First-principles data

Q: What does r2SCAN+rVV10 give for adsorbed ruthenocene on an adsorbate-free InAs(110) surface (non-dissociative adsorption, θ = 0.64 nm⁻²)?
A: The shortest adsorbate–surface C–In distance is 2.78 angstrom, the largest change in Ru-C bond length on adsorption is -0.016 angstrom and the maximum adsorption-induced C–C bond length change is 0.014 angstrom.